Simulation summary

Formula	Symmetry	Theory	V/N [Å³/atom]
yttrium zinc germanide (YZnGe)	P6_3/mmc	DFT-r2SCAN	20.1
Sr2Ga intermetallic	C2/m	r2SCAN+rVV10	39.4